rMS-RPBEl predicts that rhombohedral ZnInSbSe (R3m, rhombohedral) has an electronic density of states near the Fermi level (within about 0.2 eV) of 0.037 states/eV per atom.
DFT-LDA gives ScAsRu2O6 (C2/m) an electronic density of states near the Fermi level (within about 0.2 eV) of 0.626 states/eV per atom.
revTPSS predicts that tetragonal BaPtSi3 (I4mm, tetragonal) (-4.5% biaxial (001) strain at constant perpendicular cell length) has an electronic density of states near the Fermi level (within about 0.2 eV) of 0.281 states/eV per atom, a strain-induced change in total energy of 65.29 meV atom⁻¹ and a mean in-plane normal stress in the tension-positive convention of -13.39 GPa.
rSCAN gives tetragonal MnCo (P4/mmm, tetragonal) (remark: not the ground state) an electronic density of states near the Fermi level (within about 0.2 eV) of 0.785 states/eV per atom, an average band velocity magnitude at E_F of 3.707 10⁵ m/s, a spin polarization ratio near the Fermi energy of -52.66 % and a largest local magnetic moment (spin contribution) of 3.336 Bohr magnetons.